crystal  space group  system  method  remark  result
LaMnSi2  Cmcm  neutral Mn interstitial, 32-atom cell  DFT (r2SCAN)  -  density of states within about 0.4 eV of the Fermi level 0.429 states/eV per atom; spin polarisation near the Fermi level -16.23 %; net spin moment of the cell 17.35 μB; largest spin moment on one atom 2.169 μB
Si4GeC  Pm, no. 6  magnesium at the silicon position (site 7 of 8), 1 of 24 replaced  DFT (PBEsol)  doubtful  density of states within about 0.4 eV of the Fermi level 0.202 states/eV per atom
Mo3RuSi8  Cmmm, no. 65  neutral molybdenum vacancy (site 1 of 2), supercell of 24 atoms  DFT (PBEsol)  -  density of states within about 0.4 eV of the Fermi level 0.366 states/eV per atom
AlNaSi  P4/nmm, no. 129  neutral interstitial oxygen atom, supercell of 24 atoms  DFT (PBEsol)  -  density of states within about 0.4 eV of the Fermi level 0.167 states/eV per atom
NiCo3Si8  I4/mmm, no. 139  copper at the nickel position, 1 of 4 replaced  DFT (r2SCAN)  -  density of states within about 0.4 eV of the Fermi level 0.220 states/eV per atom
In2ZnMg3  P-62m, no. 189  -  DFT (PBE)  doubtful  density of states within about 0.4 eV of the Fermi level 0.421 states/eV per atom
Hf2Te3S3  -  neutral tellurium vacancy (next to 1 S) in a sheet, supercell of 32 atoms  WC  -  density of states within about 0.4 eV of the Fermi level 0.178 states/eV per atom
NbSi3C4  P3m1, no. 156  vanadium at the niobium position, 1 of 4 replaced  DFT (LDA)  -  density of states within about 0.4 eV of the Fermi level 0.247 states/eV per atom; net spin moment of the cell 0.004 μB; largest spin moment on one atom 0.002 μB
CdAg2Mg  Fm-3m, no. 225  neutral magnesium vacancy, supercell of 32 atoms  r2SCAN+rVV10  -  density of states within about 0.4 eV of the Fermi level 0.277 states/eV per atom
Zr5Al2C3  C2/m  neutral C-on-Al antisite, 30-atom cell  DFT (PBEsol)  -  density of states within about 0.4 eV of the Fermi level 0.375 states/eV per atom
Zn2Na2AsSb  P4mm, no. 99  lithium at the zinc position, 12.5% Li-doped  rVV10  -  density of states within about 0.4 eV of the Fermi level 0.146 states/eV per atom
PbInPd6  P4/mmm, no. 123  -  DFT (LDA)  doubtful  density of states within about 0.4 eV of the Fermi level 0.524 states/eV per atom
TiZrSi4  F222, no. 22  -  DFT (PBE)  -  density of states within about 0.4 eV of the Fermi level 0.361 states/eV per atom
MgCuAl2  Cmcm  -  DFT (r2SCAN)  -  density of states within about 0.4 eV of the Fermi level 0.245 states/eV per atom
rock-salt ZrC  Fm-3m  -  DFT (r2SCAN)  -  density of states within about 0.4 eV of the Fermi level 0.135 states/eV per atom
InPdLu  P31m, no. 157  neutral palladium on the lutetium site, supercell of 27 atoms  r2SCAN+SOC  -  density of states within about 0.4 eV of the Fermi level 0.534 states/eV per atom